Q: What does r2SCAN on HSE06 geometries give for a vacancy of Al in alpha-Al2O3 [R-3c] (charge +1, spin 1, about C1 symmetry, nucleus: O with 4 Al at 1.86 to 1.99 Å, 2.3 Å from the atom with the most spin) (remark: the state is in doubt; in a test radical the isotropic part was over 25% off the all-electron value)?
A: The isotropic hyperfine parameter a for ¹⁷O is -15.3 MHz and the axial component of the ¹⁷O hyperfine tensor, (A∥ − A$_{iso}$)/2 is -11.2 MHz.

Q: What does LC-ωPBE + transition-state theory with a kT/h prefactor give for a Ga dangling bond back-bonded to three As atoms near the HfO$_{2}$/GaAs(110) interface (1.0 Å into the GaAs from interface 1, the upper (110) face of GaAs against HfO2, total charge 0, reaction: Ga• + H2 → Ga-H + H) (remark: one path at one site in one model; the H2 is bound to the site; the released atom ends up bonded, not free; an end point may not be fully relaxed; not checked against measurements)?
A: The base-10 logarithm of the zero-point-corrected forward rate in s⁻¹ at 125 °C is 4.8 and the base-10 logarithm of the zero-point-corrected forward rate in s⁻¹ at 400 °C is 8.4.

Q: What does r2SCAN molecular dynamics give for a lattice C atom given an initial recoil energy in SiC (silicon carbide) [P6$_{3}$mc] (polytype 4H, site: one of the inequivalent positions, coordination: 4 Si, cell: 192 atoms at 0 K, recoil: ≈3° off a bond axis and toward that neighbor, angle to closest bond direction: 3°, angle to c: 68°, impact parameter: 0.1 Å to Si lying 1.9 Å ahead) (remark: not checked against measurements)?
A: The stored defect energy after relaxation (42.8 eV PKA) is 15.73 eV.

Task: estimate the DFT-r2SCAN result for an O atom (bonded to 2 In, 1 Ga and 1 Zn at 1.89 to 2.16 Å) in low-density non-crystalline InGaZnO$_{4}$ (mass density 5.53 g/cm³) (sample 4, generated by quenching, no defect introduced) (remark: such values missed their lab check; a learned potential made the glass).
Answer: NQCC C_Q for ¹⁷O 0.78 MHz and η (EFG) 0.49